DFT-PBEsol gives the band of the symmetric Si-C stretch of CH3 bonded to Si (one mode per cell) at the reacting site after the step Hf-O-H* + SiMe3(NMe2) → Hf-O-SiMe3* + HNMe2 (earlier: HfCl4 binds at O-H and loses Cl as HCl, then H2O replaces the grafted group's Cl with OH, releasing HCl (three times)) on α-cristobalite SiO2(101) with 4.9 single silanols per nm² (1.6 nm² cell) (remark: not checked against measurements; another conformer than in r2SCAN+rVV10; a dipole slope is far from the other methods'; the product may have lower forms; rough, from few k-points) a total in-plane IR intensity per cell (both components added) of 4.8 km/mol.